First-principles data

anti-bixbyite Mg3N2, Ge incorporated on the N sublattice (site 2 of 2), 1/16 substitution by PET-OMat-S (machine-learned potential) → substitutional energy 4.94 eV
Ru2B3 [P63/mmc, #194], Ag incorporated on the Ru sublattice, 1/16 substitution by GGA-PBEsol → substitutional energy 4.16 eV
Nb3V8Al [P3m1], Ta substituting for V (site 2 of 4), 1 in 24 by PET-OMat-S (machine-learned potential) → substitutional energy 0.46 eV
SnPt6Ti [P4/mmm, #123], Al incorporated on the Sn sublattice, 1/4 substitution by MACE-MPA-0 (machine-learned potential) → substitutional energy -1.25 eV
ZnCoRh2Sc4 [R-3m, #166], La incorporated on the Sc sublattice (next to 1 Co, 4 Rh, 6 Sc and 3 Zn), 1/16 substitution by HSE → substitutional energy 1.44 eV
HgCdSeTe [P-4m2, #115], I incorporated on the Te sublattice (next to 4 Hg), 1/8 substitution by SOGGA11 → substitutional energy 0.39 eV
Na2PbCdCl6 [R3], Ag substituting for Na (site 1 of 2), 1 in 8 by r2SCAN-L (remark: doubtful: it includes the strain energy of another functional's geometry) → substitutional energy 2.82 eV
OsSbTe [P21/c, #14], Ir incorporated on the Os sublattice, 1/16 substitution by HSE (remark: doubtful: it includes the strain energy of another functional's geometry) → substitutional energy -0.20 eV
Al4CoRu3 [P4/mmm, #123], Ga incorporated on the Co sublattice, 1/4 substitution by rVV10 (remark: doubtful: it includes the strain energy of another functional's geometry) → substitutional energy 0.87 eV
Al9Ni2Ba [P6/mmm, #191], Ag incorporated on the Ni sublattice, 1/4 substitution by rev-vdW-DF2 (remark: doubtful: it includes the strain energy of another functional's geometry) → substitutional energy 2.55 eV
Cu4Yb3Si4 [C2/m, #12], Al incorporated on the Si sublattice (6-fold site), 1/12 substitution by GGA-PBEsol → substitutional energy 0.59 eV
W2MoAl [Ama2], Nb substituting for Mo, 1 in 8 by GGA-PBEsol → substitutional energy -0.07 eV
Zr3V2C5 [R-3m], Ti substituting for Zr (site 2 of 2), 1 in 12 by HSE (remark: doubtful: the cells may differ in a second way, such as a distortion that only some of them made, so their differences needn't come from the stated change) → substitutional energy -0.25 eV
SnZnCu2Se4 [I-42m, #121], W incorporated on the Sn sublattice, 1/4 substitution by HSE (remark: doubtful: it includes the strain energy of another functional's geometry) → substitutional energy 2.00 eV
Ti2C [I41/amd, #141], K incorporated on the Ti sublattice, 1/16 substitution by PET-OMat-S (machine-learned potential) → substitutional energy 5.82 eV
In7AlP2Sb6 [Pm], Ti substituting for In (site 3 of 7), 1 in 14 by PET-OMat-S (machine-learned potential) → substitutional energy 0.40 eV